First-principles data

Crystal  System  Theory  Remark  Result
amorphous HfO2 surface bearing 6.7 OH groups per nm²  reaction Hf(NMe2)4 → HfC8H24N4(H)* (in which the surface's O-H bond parts, with what it took from the surface in brackets; Hf(NMe2)4 = tetrakis(dimethylamido)hafnium) at a full inhibitor layer of benzotriazole (bound by benzotriazole + OH* → C6H4N3* + H2O; 4.2 per nm²), 1.19 nm² supercell, gas pressure 10 Pa  transition-state theory on ωB97M-V//r²SCAN+rVV10  not checked against measurements; a product has no bond to the surface, and might desorb; includes a rearrangement of the surface; one patch of a glass that a learned potential made; other bonds change too; the inhibitors move aside, over an unknown barrier; with estimated vibrations  log10 of the backward rate constant (s⁻¹) at 250 °C -6.4
clean TiN(100) surface  reaction [C6H5N]H* + InCp → [C6H5N]In* + CpH (InCp = (cyclopentadienyl)indium) at a full inhibitor layer of aniline (bound by aniline → C6H6N* + ½ H2; 4.5 per nm²), less one molecule per cell,, 1.78 nm² periodic slab model  r²SCAN+rVV10  -  Bader charge of the reacting N atom at the transition state -1.32 e; Bader charge of the reacting H atom at the transition state 0.33 e; Bader charge of the reacting In atom at the transition state 0.76 e; Bader charge of the reacting C atom at the transition state -0.18 e
amorphous SiO2 surface bearing 4.1 OH groups per nm²  reaction C4H7O2* + H2O → nPrCOOH + OH* at a full inhibitor layer of butanoic acid (bound by nPrCOOH + OH* → C4H7O2* + H2O; 3.4 per nm²), 1.45 nm² supercell, gas pressure 10 Pa  transition-state theory on optB88-vdW//r²SCAN+rVV10  r2SCAN+rVV10 missed its lab check on layers' densities and losses; one patch of a glass that a learned potential made; the slab has a lower form  Ea for desorption of the gaseous product (Arrhenius, 250 °C) 1.27 eV; log10 of the first-order rate constant for desorption of the gaseous product in s⁻¹ at 250 °C 6.8
clean Mo(110) surface  reaction InMe3 → InMe2* + Me* (InMe3 = trimethylindium) at a full inhibitor layer of butanethiol (bound by BuSH → C4H9S* + ½ H2; 5.9 per nm²), 1.54 nm² supercell, gas pressure 10 Pa  transition-state theory on rev-vdW-DF2//r²SCAN+rVV10  not checked against measurements; from a constrained structure, not a true saddle; the inhibitors move aside, over an unknown barrier; the top may be a constrained point on the way into the layer; with estimated vibrations  Arrhenius parameter Ea for the rate constant from the adsorbed state at 250 °C 2.62 eV; log10 of the forward rate constant from the adsorbed state (s⁻¹) at 250 °C -13.2; log10 of the backward rate constant (s⁻¹) at 250 °C 5.5; log10 of the gross forward rate per site in s⁻¹ at 250 °C, not corrected for the reverse reaction -22.8
clean W(110) surface  reaction [C5H14NSi]* + Al(iBu)3 → iBu* + [C5H14NSi]Al(iBu)2* (Al(iBu)3 = triisobutylaluminium) at a full inhibitor layer of (dimethylamino)trimethylsilane (bound by SiMe3(NMe2) → SiC5H14N* + ½ H2; 2.0 per nm²), 1.48 nm² supercell, gas pressure 10 Pa  transition-state theory on rev-vdW-DF2//r²SCAN+rVV10  not checked against measurements; the product can fall back, so it assumes a further step that takes 1 s; with estimated vibrations  log10 of the net rate per site in s⁻¹ at 150 °C, ignoring competing reactions -27.3; log10 of the net rate per site in s⁻¹ at 250 °C, ignoring competing reactions -23.0; log10 of the net rate per site in s⁻¹ at 350 °C, ignoring competing reactions -21.6
clean Ru(0001) surface  reaction HfCp2Me2 → C12H15Hf* + H* (by C-H scission; HfCp2Me2 = bis(cyclopentadienyl)dimethylhafnium) at a full inhibitor layer of acetylacetone (enol) (bound by Hacac → C5H7O2* + ½ H2; 2.5 per nm²), less one molecule per cell,, 1.57 nm² periodic slab model  r²SCAN+rVV10  not checked against measurements  transition-state energy relative to the separated reactants -0.42 eV; Ea from the adsorbed state 0.73 eV; inhibitor-induced shift in transition-state energy (inhibited minus uninhibited surface, each at its best site) 0.97 eV; ΔE_rxn (separated reactants → adsorbed products) -1.23 eV
clean Cu(111) surface  reaction Cu-[C4H11Si]* + HfCl4 → Cu-HfCl3* + [C4H11Si]Cl at a full inhibitor layer of butylsilane (bound by SiH3(nBu) → SiC4H11* + ½ H2; 6.1 per nm²), less one molecule per cell,, 1.48 nm² periodic slab model  r²SCAN+rVV10  not checked against measurements  ΔE_rxn (separated reactants → adsorbed products) 1.61 eV; reaction energy from the separated reactants to the separated products 0.80 eV
a-Si3N4 with 4.3 NH2/nm² and 4.3 NH/nm²  Mo(CO)6 adsorbed on a full inhibitor layer of octylphosphonic acid (bound by OctPO3H2 + NH2* → PC8H18O3* + NH3; 4.3 per nm²), less one molecule per cell,, 1.16 nm² periodic slab model  rev-vdW-DF2//r²SCAN+rVV10  not checked against measurements; one patch of a glass that a learned potential made; the reference layer relaxed to a lower form; the slab has a lower form  energy of molecular adsorption, with negative values meaning bound -0.43 eV